DFT results

| compound | space group | system | theory | remark | result |
|---|---|---|---|---|---|
| Sr2PtZn | No. 160 | - | HSE06 | - | volume 33.7 Å³/atom |
| ordered GaAlSTe1.5Se0.5 | No. 1 | - | MS2 | doubtful: it includes the strain energy of another functional's geometry | energy of mixing from GaAlSSe2 and GaAlSTe2 in the Cc structure 9.959 meV/atom |
| La4S2TeSeH4 | C2/m | - | optB88-vdW | - | calculated smallest direct gap 2.212 eV |
| Ta2Nb3Ge | R-3m | - | MACE-MPA-0 (machine-learned potential) | - | elastic constant C44 82.47 GPa; Poisson's ratio (Hill average) 0.339; longitudinal speed of sound in a polycrystal 5.285 km/s; transverse speed of sound in a polycrystal 2.607 km/s; elastic Debye temperature 332.2 K |
| Ga3AlAs2Sb2 | R3m | -2% uniaxial strain along [1-100] | MACE-MPA-0 (machine-learned potential) | without LO-TO splitting | top optical phonon 338 cm-1 |
| Sn5Si7 | No. 8 | P = 3 GPa | LDA | - | density of states within about 0.4 eV of the Fermi level 0.142 states/eV per atom |
| FeTaSe3 | No. 11 | - | MS-B86bl | not the ground state | net moment 0.55 μB/atom |
| HfZr2SiC4 | No. 156 | biaxial ε∥ = +1.5%, (11-20) plane | DD-r²SCANH | - | calculated band gap 1.25 eV |
| CoNi3 | C2/m | - | MACE-MPA-0 (machine-learned potential) | - | volume 10.9 Å³/atom |
| Fr2TlScCl6 | No. 225 | - | PBEsol | - | volume 32.9 Å³/atom |
| SnWMoS6 | No. 8 | uniaxial [010] strain of +2% | MACE-MPA-0+D3(BJ) (machine-learned potential) | - | volume 19.7 Å³/atom |
| ordered MgCd1.5Zn0.5Sc | No. 115 | - | PBEsol | - | density of states within about 0.2 eV of the Fermi level 0.374 states/eV per atom |
| Rb4KH5 | R-3m | - | r2SCAN | - | volume 26.1 Å³/atom |
| SrCaMgPSb | No. 36 | at the lattice parameters of SrCaMgAsSb | r2SCAN | - | calculated smallest direct gap 1.445 eV |
| Al2NP | No. 160 | - | vdW-DF2 | - | volume 15.9 Å³/atom |
| LaInCN2O2 | No. 156 | - | PBEsol | without LO-TO splitting | top optical phonon 2076 cm-1 |
| SrMg2Bi2 | No. 139 | +2% biaxial (001) strain at constant perpendicular cell length | HSE06 | - | calculated band gap 0.18 eV |
| BaPt2Al2 | No. 139 | - | PBEsol | - | density of states within about 0.2 eV of the Fermi level 0.484 states/eV per atom; Drude plasma energy (mean over directions) 5.187 eV; Drude plasma energy (in the basal plane) 5.725 eV; Drude plasma energy (along c) 3.895 eV; resistivity times mean free path, ρλ (mean over directions) 12.57 10⁻¹⁶ Ω m²; resistivity times mean free path, ρλ (in the basal plane) 10.40 10⁻¹⁶ Ω m² |
| molybdenum trisulfide | No. 74 | biaxial ε∥ = +2%, (001) plane | CHGNet 0.3.0 (machine-learned potential) | without LO-TO splitting | top optical phonon 493 cm-1 |
| BiAgSeS | No. 156 | at the lattice parameters of YAgSeS | SevenNet-0 (machine-learned potential) | without LO-TO splitting | top optical phonon 297 cm-1 |
| IrRhIn2 | P4/mmm | - | r2SCAN | - | energy of formation -0.33 eV/atom |
| Cs2Na2HfTe4 | No. 21 | - | r2SCAN | - | calculated smallest direct gap 2.438 eV |
| BaCaAuGa | No. 160 | - | PBEsol | - | resistivity times mean free path, ρλ (in the basal plane) 22.22 10⁻¹⁶ Ω m²; resistivity times mean free path, ρλ (along c) 34.44 10⁻¹⁶ Ω m²; Poisson's ratio (Hill average) 0.273; longitudinal speed of sound in a polycrystal 2.554 km/s; transverse speed of sound in a polycrystal 1.426 km/s; elastic Debye temperature 147.8 K |
| MoRh2 | No. 71 | - | PBEsol | - | phonon-limited resistivity at 300 K 20.5 μΩ cm |